1. amorphous Ru<sub>46</sub>W<sub>28</sub>N<sub>26</sub> with one W atom replaced by Ge, avg. over sites: PBEsol on r2SCAN geometries (remark: not checked against measurements; a learned potential made the glass; some hops end in hardly any well; only 2 sites gave a value; sites were chosen for an easy hop of the host's atom) vacancy-mediated migration barrier into an adjacent W vacancy 0.58 eV
2. Pt on W's site in amorphous W39Si23N38, mean over sites: RPBE on r2SCAN geometries (remark: not checked against measurements; a learned potential made the glass; sites were chosen for an easy hop of the host's atom) vacancy-mediated migration barrier into an adjacent W vacancy 1.16 eV